Computed values

Task: estimate the MS-B86bl result for PtAgF₆ (space group No. 163) (remark: doubtful: it includes the strain energy of another functional's geometry).
Answer: formation energy -1.07 eV/atom

Q: What does HSE give for the Cs₂KCrBr₆ (110) surface (space group No. 225) (15.7 Å film)?
A: The magnetic moment is 0.30 μB/atom.

Task: estimate the PBEsol+D3(BJ) result for the Cd₅S₃Se₂ (010) surface (space group No. 44) (10.5 Å film).
Answer: computed band gap 1.38 eV

Task: estimate the HSE result for CaMgTeSO₈ (space group No. 156) (remark: doubtful: it includes the strain energy of another functional's geometry).
Answer: energy of mixing from CaMgS2O8 and CaMgTe2O8 in the P-3m1 structure 54.48 meV/atom

Task: estimate the r2SCAN+rVV10 result for Bi₂Te₂Se (space group No. 8) (remark: doubtful: it includes the strain energy of another functional's geometry).
Answer: energy of mixing from Bi2Te3 and Bi2Se3 in the R3m structure 11.50 meV/atom

Task: estimate the PET-MAD-S 1.6 (machine-learned potential) result for Pb2Hg2SeS3 (space group P3m1).
Answer: elastic constant C44 8.15 GPa, highest zone-centre vibration of the computed cell 284.9 cm⁻¹, energy of mixing from PbHgS2 and PbHgSe2 in the P3m1 structure 3.215 meV/atom, Poisson's ratio (Hill average) 0.370, longitudinal speed of sound in a polycrystal 2.846 km/s and transverse speed of sound in a polycrystal 1.291 km/s

Task: estimate the optPBE-vdW result for Al4NAsBiSb (space group Pm) (remark: doubtful: it includes the strain energy of another functional's geometry).
Answer: formation energy -0.30 eV/atom

Task: estimate the GGA-PBEsol result for the BaZnTiSe₄ (100) surface (space group No. 125) (8.1 Å film).
Answer: surface energy 0.22 J/m2

Task: estimate the r²SCAN result for AlIn₄As₂Sb₃ (space group No. 8).
Answer: mean distance from In to its 4 nearest neighbours 2.753 Å and mean distance from Al to its 4 nearest neighbours 2.632 Å

Q: What does HSE give for a Sb-for-As substitution (Sb_As) in Sc₃AsS₂ (space group No. 164) (1 in 4)?
A: The density of states within about 0.4 eV of the Fermi level is 0.357 states/eV per atom.

Task: estimate the GGA-PBEsol result for the (11-20) surface of Fe3CoNi (space group R3m) (6.1 Å film) (remark: not the ground state).
Answer: mean distance to the nearest neighbour 2.370 Å, distance between the film's outermost nuclei 5.125 Å and shortest distance between two atoms 2.296 Å

Experiment gives bulk Sc2Se3 (Fddd) a band gap of 2.13 eV.
Task: estimate the r2SCAN+rVV10 result for a sheet of Sc2Se3 (space group R-3m) (1 layer).
Answer: computed smallest direct gap 2.301 eV